Simulation summary

Crystal	Space group	Theory	Electron effective mass [m0]
MgCd3SeTe2S	Pm	PBEsol	0.08